Calculated properties

Calculations on tetragonal SnGeSi4 (I-4m2, no. 119) with GAM yield a formation energy of 0.12 eV/atom.